Computed values

TPSS gives CdPb2S3 (Immm) (remark: doubtful: it includes the strain energy of another functional's geometry) a formation enthalpy of -0.5 eV/atom.
DFT-PBEsol predicts that ordered K1.75Na0.25O (Imm2) has a formation enthalpy of -1.0 eV/atom.
r2SCAN-L gives Na2P2Th (P-3m1) (remark: doubtful: it includes the strain energy of another functional's geometry) a formation enthalpy of -1.0 eV/atom.
DFT (LDA) gives Al2CuHf2Ni3 (P3m1) (remark: doubtful: it includes the strain energy of another functional's geometry) a formation enthalpy of -0.6 eV/atom.